According to PBE+U, GdZnGe [P63/mmc] has a magnetic moment of 0.0 Bohr magnetons per atom.
According to PBEsol, GaAs [R3̄m, No. 166] has a bulk modulus B of 64 GPa. Experiment gives GaAs (cubic, F-43m) a bulk modulus of 75 GPa.
According to MACE-MPA-0 (machine-learned potential), anatase HfO₂ has a bulk modulus B of 165 GPa. In experiments on HfO2 (PbCl2 type, Pnma), the bulk modulus is 340 GPa.
At the PBE level, ZnSn₂O₅ [Cmcm, No. 63] shows a unit-cell parameter a of 3.992 Å, a unit-cell parameter b of 10.50 Å, a lattice parameter c of 10.42 Å, a density ρ of 5.818 g/cm3 and a nearest-neighbor distance averaged over all atoms of 2.036 Å.
According to PET-OMAD-S (machine-learned potential), Ga₃B₃As₂Sb₄ [Cm, No. 8] has a bulk modulus B of 75 GPa.
According to PBE, HfSc₃N₄ [Pm3̄m, No. 221] (+3% axial strain in the [001] direction) (remark: without LO-TO splitting) has a highest-frequency Γ mode without LO–TO splitting of 527 1/cm.
At the SevenNet-l3i5 (machine-learned potential) level, CdCoO3 [P4/mmm] (started as P4/mmm) (remark: doubtful: it relaxed to a cell whose proportions differ from the given one's by over 8%) shows a mean atomic volume of 11 Å³ per atom.
According to r²SCAN+rVV10, PtP₂SnSe₆ [C2, No. 5] (-1% axial strain in the [001] direction) has a hole eff. mass (directional harmonic avg.) of 2.452 m_e.
According to r²SCAN, L12 YAl₃ (remark: doubtful) has a Fermi velocity averaged over the Fermi surface of 8.555 10⁵ m/s.
At the LDA level, NbSeS [P6̄m2, No. 187] (remark: doubtful: it includes the strain energy of another functional's geometry) shows an E_f of -1.1 eV atom⁻¹.
According to PBEsol, HfTa₂C₃ [C2/m, No. 12] (+3% axial strain along [010] at fixed cross-section) has a mean density of states in a window of roughly ±0.4 eV centred on EF of 0.290 states/eV per atom.
According to PBE+D3(BJ), WSeTe [P-6m2] (+3% biaxial strain in the (0001) plane, other dimensions held) has a calculated direct gap Eg,dir of 0.396 eV.
At the LDA level, CaTi2S4 [P2/m] (remark: doubtful: it includes the strain energy of another functional's geometry) shows an E_f of -1.8 eV atom⁻¹.
According to PBEsol, layered LiNbO₂ (+0.5% equibiaxial strain in (0001)) has an average high-frequency dielectric constant of 8.693.
At the PBE level, HfZrTi₂O₈ [C2/m, No. 12] shows an E_f of -3.2 eV atom⁻¹.
At the WC level, MgGa2Sb2 [R-3m] shows a mean density of states in a window of roughly ±0.2 eV centred on EF of 0.144 states/eV per atom.
According to PET-MAD-S 1.6 (machine-learned potential), Ga4Al3Sb3As4 [R3m] has a Hill shear modulus of 34.25 GPa, a modulus of elasticity (Hill average) of 85.96 GPa, an elastic tensor component C11 of 108.4 GPa, an elastic tensor component C12 of 35.15 GPa, an elastic tensor component C13 of 29.35 GPa and an elastic tensor component C33 of 122.1 GPa.
According to GFN1-xTB (tight binding), AsGa₃N₄ [P3m1, No. 156] (at the lattice parameters of InGa₃N₄) has a lowest ω_opt(Γ) (< 0 if imaginary) of -123.9 1/cm.
According to PBEsol, Pd₃PtGe₂Ga₂ [Pm, No. 6] has an electronic density of states at the Fermi level N(EF) of 0.260 states/eV per atom.
According to PET-OMat-S (machine-learned potential), trigonal Te [P3₂21, No. 154] has a Hill shear modulus of 11.68 GPa, a modulus of elasticity (Hill average) of 30.17 GPa, an elastic tensor component C11 of 32.22 GPa, an elastic tensor component C12 of 14.81 GPa, an elastic tensor component C13 of 20.52 GPa and an elastic tensor component C33 of 48.73 GPa. In experiments on it, the shear modulus is 16 GPa (trigonal), the Young's modulus is 41.3 GPa (298 K, crystallographic direction not reported), the C11 is 32.7 GPa (single crystal, 295 K, sound velocity), the C12 is 8.6 GPa (trigonal, single crystal), the C13 is 24.9 GPa (trigonal, single crystal, 298 K) and the C33 is 70.8 GPa (single crystal).
According to GLLB-SC, GaAl₃P₂As₂ [Pm, No. 6] has a calculated Eg of 2.5 eV.
At the PBEsol+D3(BJ) level, GaInAsSb [R3m, No. 160] shows an E_f of -0.1 eV atom⁻¹.
At the PBE level, an atomically thin sheet of MoVS₄ (at the lattice parameters of HfVS₄) shows a workfunction of 5.6 eV.
According to PBE, MoP [P6₃/mmc, No. 194] (+1.5% axial strain in the [11̄00] direction) (remark: doubtful) has an electronic density of states at the Fermi level N(EF) of 0.481 states/eV per atom.